{"compound": "GeMoO4", "space_group": "I41md", "method": "DFT (r2SCAN)", "ρ_calc [g/cm3]": 6.194, "⟨d_NN⟩ [Å]": 1.909, "a [Å]": 6.395, "lattice parameter c [Å]": 6.098, "mean separation ⟨d⟩ between germanium and its 6 closest neighbors [Å]": 1.916}
{"compound": "trigonal Cd2HgS2Te", "space_group": "P3m1", "method": "hybrid DFT (HSE06)", "calculated band-gap energy [eV]": 0.20}
{"compound": "orthorhombic Cs2Cu2SSe", "space_group": "Amm2", "method": "MACE-MPA-0+D3(BJ) (machine-learned potential)", "remark": "without LO-TO splitting", "maximum zone-center phonon frequency (no LO-TO splitting) [cm-1]": 394}
{"compound": "orthorhombic Eu2BiSb2", "space_group": "Immm", "method": "DFT (PBEsol)", "bulk elastic modulus [GPa]": 48}
{"compound": "W3VCN", "space_group": "Imm2", "system": "+3% biaxial strain in the (010) plane", "method": "DFT (r2SCAN)", "a [Å]": 4.342, "lattice parameter b [Å]": 4.202, "lattice parameter c [Å]": 8.104, "ρ_calc [g/cm3]": 14.11, "⟨d_NN⟩ [Å]": 2.101, "minimum first-shell coordination distance d_min of C [Å]": 2.109}
{"compound": "Zn3CdSSe2Te", "space_group": "P1", "system": "-0.8% uniaxial strain along [001]", "method": "r2SCAN0", "calculated band-gap energy [eV]": 2.94}
{"compound": "rhombohedral SnGe3Si6", "space_group": "R3m", "system": "(0001) plane strained biaxially by -1.2%", "method": "DFT (r2SCAN)", "strain perpendicular to the (0001) plane [%]": 0.472}
{"compound": "tetragonal CaMg2Au2", "space_group": "I4/mmm", "method": "DFT (PBEsol)", "remark": "without LO-TO splitting", "maximum zone-center phonon frequency (no LO-TO splitting) [cm-1]": 303}
{"compound": "orthorhombic PtPd2Cu", "space_group": "Cmmm", "method": "hybrid DFT (HSE06)", "electronic density of states near the Fermi level (within about 0.2 eV) [states/eV per atom]": 0.676, "mean magnitude of the group velocity on the Fermi surface [10⁵ m/s]": 5.155, "Voigt–Reuss–Hill shear modulus [GPa]": 64.19, "Young's modulus E in the Hill approximation [GPa]": 173.2, "Poisson's ratio (Voigt–Reuss–Hill average)": 0.349, "longitudinal wave velocity of the polycrystalline aggregate [km/s]": 4.498}
{"compound": "chalcopyrite CdGeP2", "measured": "band gap 1.8 eV", "method": "DD-RSH-CAM", "calculated band-gap energy [eV]": 1.64}
{"compound": "trigonal Zr3S4Se2", "space_group": "P3m1", "method": "evGW0@PBEsol", "calculated smallest direct gap [eV]": 2.174}
{"compound": "In3NAsSb", "space_group": "P3m1", "system": "+1% uniaxial strain along [1-100]", "method": "HSE12", "calculated band-gap energy [eV]": 0.00}
{"compound": "WO2", "space_group": "Fm-3m", "system": "-1% biaxial strain in the (001) plane", "method": "DFT (LDA)", "electronic density of states near the Fermi level (within about 0.2 eV) [states/eV per atom]": 1.277, "mean magnitude of the group velocity on the Fermi surface [10⁵ m/s]": 2.105, "strain energy per atom [meV/atom]": -0.287, "average in-plane stress (σ_xx + σ_yy)/2 (tensile > 0) [GPa]": 0.349}
{"compound": "tetragonal SrCa2NSb", "space_group": "P4/mmm", "method": "DFT (PBEsol)", "calculated band-gap energy [eV]": 0.16}
{"compound": "cubic ScIr2Ga", "space_group": "Fm-3m", "method": "hybrid DFT (HSE06)", "remark": "without LO-TO splitting", "maximum zone-center phonon frequency (no LO-TO splitting) [cm-1]": 300}
{"compound": "CdHg2S2Se", "space_group": "R3m", "method": "hybrid DFT (HSE06)", "volume [Å3/atom]": 27.0}
{"compound": "trigonal HfZr2Se3Te3", "space_group": "P31m", "method": "vdW-DF3-opt1", "volume [Å3/atom]": 27.1}
{"compound": "orthorhombic CaCd3O4", "space_group": "Cmmm", "method": "MACE-MPA-0 (machine-learned potential)", "volume [Å3/atom]": 13.7}
{"compound": "B2 CoFe", "space_group": "Pm-3m", "system": "+2.4% biaxial strain in the (110) plane", "method": "hybrid DFT (HSE06)", "frequency of the lowest Γ-point optical mode (negative values denote imaginary frequencies) [cm-1]": 240.1}
{"compound": "monoclinic CH4", "space_group": "C2/c", "system": "P = 4 GPa", "method": "rVV10", "volume [Å3/atom]": 6.4}
{"compound": "ZrMoCN", "space_group": "P31m", "method": "PET-OMAD-S (machine-learned potential)", "C44 [GPa]": 137.7, "Poisson's ratio (Voigt–Reuss–Hill average)": 0.301, "longitudinal wave velocity of the polycrystalline aggregate [km/s]": 7.378, "transverse acoustic velocity v_T in polycrystalline form [km/s]": 3.935, "Debye temperature Θ_D from the average sound velocity [K]": 574.0}
{"compound": "monoclinic Ga2AlP2As", "space_group": "Cm", "system": "+1.6% [100] uniaxial strain", "method": "GFN1-xTB (tight binding)", "strain energy per atom [meV/atom]": 1.685, "stress along the uniaxial loading direction (positive for tension) [GPa]": 1.510}
{"compound": "orthorhombic PtSi", "system": "uniaxial strain ∥ [001]: +2%, transverse dimensions constant", "method": "DFT (r2SCAN)", "frequency of the lowest Γ-point optical mode (negative values denote imaginary frequencies) [cm-1]": -28.64}
{"compound": "In4AlPAs4", "space_group": "Imm2", "system": "at 3 GPa", "method": "GW (G₀W₀@PBE)", "calculated band-gap energy [eV]": 1.07}